Computed values

| formula | space group | theory | heat of formation [eV per atom] |
|---|---|---|---|
| SrCaSn | Pnma | DFT (r2SCAN) | -0.81 |